Computed values

r2SCAN run on Al2CN (P-4m2), (101) facet finished: surface energy = 0.75 J/m^2